Simulation summary

crystal & symmetry & case & functional & remark & result \\
\hline
monoclinic ZrO2 & P21/c & C on O's site next to La on Zr's site, in its lowest form at each charge & HSE06 & its two charges lie on unlike sites or axes; not checked against measurements & (0/3+) CTL above the VBM 3.03 eV; shift per unit pressure of the (+3/0) defect level measured from the valence band edge, E_T − E_V 12 meV/GPa; pressure coefficient of E_C − ε(+3/0) -16 meV/GPa \\
orthorhombic Sb2Se3 & Pnma & Sc on Sb's site, on the 4c site with 5 Se neighbours at a mean 2.84 Å & r2SCAN+rVV10 with HSE06 band edges & less sure for a partly filled d or f shell; a charge may not be stable & (0/2+) CTL above the VBM 0.19 eV; (0/2+) CTL below the CBM 1.22 eV \\
tetragonal SrTiO3 & I4/mcm & Mn on Ti's site, net spin 4 μB at charge -1 and 5 μB at charge -2 & DD-r2SCAN & depends on the cell's size; may include a distortion of the host itself & (2-/-) CTL above the VBM 2.91 eV; (2-/-) CTL below the CBM 0.84 eV \\
Cu2O & Pn-3m, #224 & substitutional zinc on the copper site complexed with hydrogen at an interstitial site, lowest formation energy configuration for each q & r2SCAN & not checked against measurements & (0/+) CTL above the VBM 0.05 eV; shift per unit pressure of the (+1/0) defect level measured from the valence band edge, E_T − E_V -3 meV/GPa; pressure coefficient of E_C − ε(+1/0) 21 meV/GPa \\
tantalum adatom on a free-standing trigonal-prismatic (2H) WS2 monolayer & - & - & r2SCAN+rVV10 + SOC & the same atoms are lower as another defect; such values missed their lab check & (0/+) CTL above the VBM 0.66 eV; (0/+) CTL below the CBM 1.05 eV; absolute (+1/0) transition level (vacuum level = 0) -5.06 eV; (-/0) CTL above the VBM 1.66 eV; (-/0) CTL below the CBM 0.05 eV; absolute (0/-1) transition level (vacuum level = 0) -4.06 eV \\
rhombohedral LaAlO3 & R-3c & N on O's site, net spin 1 μB at charge 0 and 0 μB at charge -1 & r2SCAN & this method missed its lab check & (-/0) CTL above the VBM 1.26 eV; (-/0) CTL below the CBM 3.13 eV \\
ordered AlSb0.5As0.5 & P-4m2, #115 & substitutional calcium on the aluminum site, chemically ordered alloy & HSE06 & spin-orbit coupling matters here, and is left out; not converged with the cell's size; a lower state may be missing; not checked against measurements & (-/0) CTL above the VBM 0.38 eV; (-/0) CTL below the CBM 0.96 eV \\
ordered Mg0.25Zn0.75Se & P-43m, #215 & silicon at an interstitial site, chemically ordered alloy & r2SCAN with HSE06 band edges & a lower state may be missing; the host's gap may be too narrow & (+/2+) CTL above the VBM 1.37 eV; (+/2+) CTL below the CBM 1.27 eV; (0/+) CTL above the VBM 1.62 eV; (0/+) CTL below the CBM 1.02 eV \\